compound	system	functional	remark	log10 of an upper bound on the high-pressure rate constant in s⁻¹ (200 °C)	log10 of an upper bound on the high-pressure rate constant in s⁻¹ (300 °C)	log10 of an upper bound on the high-pressure rate constant in s⁻¹ (400 °C)
gas-phase reaction ZnMe(NEtMe) → ZnMe + NEtMe	-	a collision-limit estimate on CCSD(T)//PBE0-D3(BJ)	not checked against measurements	-16.3	-10.2	-5.9
the gas-phase reaction AlH2(OEt) → AlH(OEt) + H	-	a collision-limit estimate on r2SCAN-D4//PBE0-D3(BJ)	not checked against measurements	-20.3	-13.9	-9.3
gas-phase reaction HfF(OMe)3 → Hf(OMe)3 + F	-	a collision-limit estimate on r2SCAN-D4//PBE0-D3(BJ)	not checked against measurements	-53.4	-40.7	-31.8
gas-phase reaction VCl3(NHMe) → VCl3 + NHMe	-	a collision-limit estimate on ωB97M(2)//PBE0-D3(BJ)	not checked against measurements	-14.6	-8.8	-4.7
gas-phase reaction Si(NMe2)3(OPh) → Si(NMe2)3 + OPh	-	a collision-limit estimate on ωB97M(2)//PBE0-D3(BJ)	not checked against measurements	-28.6	-20.0	-13.9
gas-phase reaction AlCl2(OSiH3) → AlCl(OSiH3) + Cl	-	a collision-limit estimate on r2SCAN-D4//PBE0-D3(BJ)	not checked against measurements	-35.4	-26.2	-19.8
gas-phase reaction SiF2(OH)2 → SiF2(OH) + OH	-	a collision-limit estimate on PBE0-D3(BJ)	not checked against measurements	-42.7	-32.1	-24.6
gas-phase reaction TaCl4(OCH2CF3) → TaCl4 + OCH2CF3	-	a collision-limit estimate on ωB97M(2)//PBE0-D3(BJ)	not checked against measurements	-23.5	-15.9	-10.6
the gas-phase reaction Rh(allyl)(cod) → Rh(cod) + allyl	cod: 1,5-cyclooctadiene	a collision-limit estimate on CCSD(T)//PBE0-D3(BJ)	not checked against measurements; the program warned about an electronic state	-16.3	-10.0	-5.5
gas-phase reaction [Ta(OH)5]2 → 2 Ta(OH)5	-	a collision-limit estimate on ωB97M-V//PBE0-D3(BJ)	not checked against measurements	5.2	8.0	10.0
gas-phase reaction YCl2(NEt2) → YCl2 + NEt2	-	a collision-limit estimate on CCSD(T)//PBE0-D3(BJ)	not checked against measurements	-22.6	-15.3	-10.1
gas-phase reaction Ta(OEt)5 → Ta(OEt)4 + OEt	-	a collision-limit estimate on r2SCAN-D4//PBE0-D3(BJ)	not checked against measurements	-24.5	-16.5	-10.8
gas-phase reaction Zr(nPr)(NMe2)3 → Zr(NMe2)3 + nPr	-	a collision-limit estimate on PBE0-D3(BJ)	not checked against measurements	-10.7	-5.3	-1.6
gas-phase reaction SiF3(NEtMe) → SiF3 + NEtMe	-	a collision-limit estimate on ωB97M(2)//PBE0-D3(BJ)	not checked against measurements	-29.4	-20.8	-14.9
gas-phase reaction HfMeCl3 → HfCl3 + Me	-	a collision-limit estimate on ωB97M-V//PBE0-D3(BJ)	not checked against measurements	-18.3	-12.0	-7.6
gas-phase reaction LaCp3(NH3) → LaCp3 + NH3	-	a collision-limit estimate on CCSD(T)//PBE0-D3(BJ)	not checked against measurements	8.3	9.8	10.8
the gas-phase reaction BiMe2(NHtBu) → BiMe2 + NHtBu	-	a collision-limit estimate on r2SCAN-D4//PBE0-D3(BJ)	not checked against measurements	-1.7	2.0	4.6
gas-phase reaction GaMe2(iBu) → GaMe2 + iBu	-	a collision-limit estimate on ωB97M(2)//PBE0-D3(BJ)	not checked against measurements	-14.7	-8.7	-4.5
gas-phase reaction [InH2(NEtMe)]2 → 2 InH2(NEtMe)	-	a collision-limit estimate on ωB97M(2)//PBE0-D3(BJ)	not checked against measurements	-2.8	1.2	3.9
the gas-phase reaction CuCl(C2H4) → CuCl + C2H4	-	a collision-limit estimate on ωB97M-V//PBE0-D3(BJ)	not checked against measurements; unsure, as CCSD(T) disagrees	0.7	3.6	5.6
gas-phase reaction HfH(NMe2)3 → HfH(NMe2)2 + NMe2	-	a collision-limit estimate on ωB97M(2)//PBE0-D3(BJ)	not checked against measurements	-26.4	-18.3	-12.6
gas-phase reaction GeMe3(vinyl) → GeMe3 + vinyl	-	a collision-limit estimate on ωB97M-V//PBE0-D3(BJ)	not checked against measurements	-21.5	-14.4	-9.5
gas-phase reaction SeCl(NEtMe) → SeCl + NEtMe	-	a collision-limit estimate on r2SCAN-D4//PBE0-D3(BJ)	not checked against measurements	-5.0	-0.8	2.0
gas-phase reaction [InCl2(OtBu)]2 → 2 InCl2(OtBu)	-	a collision-limit estimate on r2SCAN-D4//PBE0-D3(BJ)	not checked against measurements	-7.1	-2.2	1.2
gas-phase reaction SeHPh → SeH + Ph	-	a collision-limit estimate on ωB97M(2)//PBE0-D3(BJ)	not checked against measurements	-17.8	-11.7	-7.4
gas-phase reaction Ru(acac)2 → Ru(acac) + acac	acac: acetylacetonato	a collision-limit estimate on r2SCAN-D4//PBE0-D3(BJ)	not checked against measurements; a ground state's spin is unsure	-29.9	-21.0	-14.8
gas-phase reaction NbF4(NMe2) → NbF4 + NMe2	-	a collision-limit estimate on r2SCAN-D4//PBE0-D3(BJ)	not checked against measurements	-13.5	-7.7	-3.7
the gas-phase reaction AlEt3 → AlEt2 + Et	-	a collision-limit estimate on ωB97M(2)//PBE0-D3(BJ)	not checked against measurements	-16.1	-9.8	-5.4
gas-phase reaction Pd(Me-amd)2 → Pd(Me-amd) + Me-amd	Me-amd: N,N'-dimethylacetamidinato	a collision-limit estimate on ωB97M(2)//PBE0-D3(BJ)	not checked against measurements	-17.8	-10.9	-6.0
gas-phase reaction NiI → Ni + I	-	a collision-limit estimate on ωB97M-V//PBE0-D3(BJ)	not checked against measurements; spin-orbit coupling is treated only roughly; a ground state's spin is unsure	-14.4	-9.3	-5.8
gas-phase reaction GaMe(NH2)2 → GaMe(NH2) + NH2	-	a collision-limit estimate on ωB97M-V//PBE0-D3(BJ)	not checked against measurements; a structure keeps a stray imaginary mode	-24.0	-16.7	-11.6
gas-phase reaction [In(NMe2)3]2 → 2 In(NMe2)3	-	a collision-limit estimate on r2SCAN-D4//PBE0-D3(BJ)	not checked against measurements	-0.8	2.8	5.4